Crystal; Space group; Method; Result
Mg2IrAu; P4/mmm; r2SCAN meta-GGA; "nearest-neighbour bond length d(Mg–Au) 2.74 Å; nearest-neighbour bond length d(Mg–Ir) 2.74 Å"
NaTlCu2F8; I422; r2SCAN+U; "calculated direct band gap 3.15 eV; calculated Eg (with SOC) 3.14 eV"
Y2MnCoSi2C; Cm; r2SCAN meta-GGA; "stiffness coefficient c11 228 GPa; stiffness coefficient c12 54.6 GPa; stiffness coefficient c13 41.7 GPa; stiffness coefficient c22 232 GPa; stiffness coefficient c23 91.5 GPa; stiffness coefficient c33 195 GPa"
C4H11NO3S; P2_1/c; r2SCAN+rVV10; calculated direct band gap 6.30 eV
FeCoGa2; P4/mmm; r2SCAN meta-GGA; highest spin moment in any atom-centred sphere 2.37 Bohr magnetons
KCa2Cd2Sb3; Pnma; r2SCAN+rVV10; "average net Bader charge per K atom 0.75 e; average net Bader charge per Ca atom 1.43 e; average net Bader charge per Cd atom 0.14 e; average net Bader charge per Sb atom -1.29 e"
ZrIr; Pm-3m; r2SCAN meta-GGA; "average volume of zirconium atoms by Bader partitioning 12.6 Å3; average volume of iridium atoms by Bader partitioning 23.1 Å3"
C10H8Cl2N2S2Sn; C2/c; r2SCAN+rVV10; "electron DOS mass mde 10 m_e; conduction-band effective DOS at 300 K 8.2e+20 cm⁻³; CB1–CB2 separation 0.00 eV; effective hole mass 2.7 m_e; hole DOS effective mass 2.8 m_e; Nv at 300 K 1.2e+20 cm⁻³"
Ba2Pt8P; Amm2; r2SCAN meta-GGA; mean imaginary part of the interband dielectric function from 800 to 2500 nm 40
Ga2Te2Se; Cc; r2SCAN+rVV10 shifted to the HSE06 gap; "refractive index along a* (λ = 589 nm) 3.18; index of refraction for b-polarized light (589 nm) 3.24; n (E ∥ c, λ = 589 nm) 3.32"
Ba2CuSi; R3m; r2SCAN+rVV10; incompressibility 13 GPa
Nb3MoTe8; Pm; r2SCAN+rVV10; "average net Bader charge per Nb atom 1.20 e; average net Bader charge per Mo atom 0.68 e; average net Bader charge per Te atom -0.53 e"